Computed values

r²SCAN gives Al5SiTe4 (I4/m) (cell parameters taken from Sc5SiTe4) a mean distance to the nearest neighbour of 2.726 Å and a mean distance from the Al site to its 6 nearest neighbours of 2.924 Å.
HSE gives MnBa2Se4 (Fmmm) (-3% uniaxial deformation along [100], cell otherwise fixed) (remark: not the ground state) a computed band gap of 0.00 eV.
HSE06+D3 predicts that Ga2TeSe (P63mc) has a density of 5.136 g/cm³, a mean distance to the nearest neighbour of 2.506 Å, a lattice constant a of 3.923 Å, a lattice constant c of 16.79 Å and a mean distance from the Ga site to its 4 nearest neighbours of 2.536 Å.
r2SCAN+D3(BJ) predicts that Sn2PtS3Se3 (P3m1) (at 4.5 GPa) has a computed band gap of 0.21 eV.
r²SCAN gives NaBCl4 (Cmcm) a mean electron mass of 0.47 m_e.
GGA-PBEsol gives ordered Fe3Ga0.5In0.5 (P4/mmm) a lowest optical phonon at the zone centre (negative if imaginary) of 120.2 cm⁻¹.
AM05 predicts that Ta2Au3 (I4/mmm) has a density of states within about 0.2 eV of the Fermi level of 0.590 states/eV per atom.
sX-LDA gives BiInCsH (P3m1) (biaxial ε_∥ = -1%, (0001) plane) (remark: doubtful) a computed band gap of 0.18 eV.
HSE predicts that Au4Zr (I4/m) has a density of states within about 0.2 eV of the Fermi level of 0.262 states/eV per atom.
r²SCAN predicts that PbNb3C (Cmcm) has a volume of 17.1 Å³/atom.
SG4 gives MgPd2Y3 (P4/mmm) a density of states within about 0.2 eV of the Fermi level of 0.691 states/eV per atom.
SOGGA predicts that Ru4Pt5Rh (P4/mmm) (cell parameters taken from RhPt5Cu4) (remark: doubtful) has a density of states within about 0.2 eV of the Fermi level of 1.299 states/eV per atom.
rev-vdW-DF2 predicts that TiPtTe4 (P2/m) has an energy of formation of -0.45 eV/atom.
r²SCAN gives PtNiSi2 (Pmc2_1) a density of 9.561 g/cm³, a mean distance to the nearest neighbour of 2.316 Å, a lattice constant a of 3.453 Å, a lattice constant b of 5.811 Å, a lattice constant c of 5.365 Å and a mean distance from the Ni site to its 10 nearest neighbours of 2.529 Å.
r²SCAN gives Ga4Au3PdY2 (P-4m2) (cell parameters taken from Y2PdCu3Ga4) (remark: doubtful: the result may have an error that comes from the set-up or the analysis) a bulk modulus of 151 GPa.
GGA-PBEsol predicts that Y3Sb2Bi (P-3m1) has a density of states within about 0.4 eV of the Fermi level of 0.173 states/eV per atom.
GGA-PBEsol gives Au6PtMg (I4/mmm) an energy of formation of -0.24 eV/atom.
r2SCAN+D3(BJ) predicts that AlPSnS (P3m1) has an elastic constant C13 of 13.66 GPa, an elastic constant C33 of 29.84 GPa, an elastic constant C44 of 10.94 GPa and a Poisson's ratio (Hill average) of 0.242.
DFT-LDA gives AlIr5 (P4/mmm) a lowest optical phonon at the zone centre (negative if imaginary) of 73.36 cm⁻¹.
r2SCAN+D3(BJ) predicts that Nb2WS4Se2 (P3m1) has a density of states within about 0.2 eV of the Fermi level of 0.653 states/eV per atom.
HISS predicts that AgLuP2 (P4/nmm) has a computed band gap of 0.00 eV.
HISS predicts that Pb6SiGeO2 (P4/mmm) (remark: without LO-TO splitting) has a top optical phonon of 371 cm-1.
r²SCAN predicts that Co2ReSi (Fm-3m) (remark: doubtful) has an energy of formation of 0.03 eV/atom.
GGA-PBEsol gives Co3PtNb2 (R-3m) (+2% uniaxial deformation along [1-100], cell otherwise fixed) a density of states within about 0.2 eV of the Fermi level of 1.549 states/eV per atom, an energy relative to the unstrained cell of 6.711 meV/atom and a uniaxial stress, positive in tension of 8.221 GPa.
PBEsol+DMFT gives RuBaGeO6 (P312) a computed band gap of 0.00 eV.
r²SCAN predicts that CsSnBr3 (P4/mbm) (+3% biaxial strain in the (001) plane) has an energy relative to the unstrained cell of 7.727 meV/atom and a mean in-plane stress, positive in tension of 1.085 GPa.
MS-B86bl gives HgPbSSe (P3m1) a computed band gap of 0.57 eV.
r2SCAN+D4 gives C6N6O3 (P21) a mean electron mass of 2.64 m_e.
HSE predicts that Al3Ga3P4As2 (P3m1) has a volume of 21.3 Å³/atom.
SevenNet-l3i5 (machine-learned potential) predicts that FePt3Ni2 (P1) (P1 order) has an energy of formation of -0.06 eV/atom.
PET-OMAD-S (machine-learned potential) gives CdCu7 (Fm-3m) a lowest optical phonon at the zone centre (negative if imaginary) of 82.84 cm⁻¹.
HSE gives Rh3AgCu2Al2 (Pmmm) (+1.6% uniaxial strain along [010], other dimensions held) a density of states within about 0.2 eV of the Fermi level of 0.213 states/eV per atom, an energy relative to the unstrained cell of 3.083 meV/atom and a uniaxial stress, positive in tension of 4.416 GPa.